DFT results

S on Si's site with added H near the interface of SiO2 on Si0.75Ge0.25(001) strained to Si, at a depth of 3.9 Å in the Si0.75Ge0.25 from interface 1 | HSE (remark: one site in one model; not checked against measurements) | binding energy (positive if bound) relative to interstitial H 8.3 Å into the Si0.75Ge0.25 (Fermi level at the VBM of Si0.75Ge0.25) 1.62 eV | binding energy (positive if bound) relative to interstitial H 8.3 Å into the Si0.75Ge0.25 (Fermi level at mid-gap of Si0.75Ge0.25) 2.07 eV | binding energy (positive if bound) relative to interstitial H 8.3 Å into the Si0.75Ge0.25 (Fermi level at the CBM of Si0.75Ge0.25) 1.38 eV